First-principles data

AlO₄W (No. 12), substitutional phosphorus impurity at the oxygen site (site 3 of 3), on 1 of 24 sublattice sites | r2SCAN meta-GGA | energy of substitution: 9.21 eV